Simulation summary

compound & system & method & remark & core-level Zr 3d5/2 binding energy (from the vacuum level of the adsorbate-free surface, calibrated to one measured line) [eV] \\
\hline
bare (1̄11) surface of monoclinic ZrO₂ & surface Zr atom (bonded to 6 O, and to N of the adsorbate; 0.8 Å below the adsorbate-free surface's top heavy atom) beside intact adsorbed SiMe2(NMe2)2, coverage 0.75 per nm² & HSE06 ΔSCF on r²SCAN+rVV10 geometries & its lab check passed, but had no case like this; its calibration, in a metal, may not carry over; less sure for a transition metal in a compound & 186.62 \\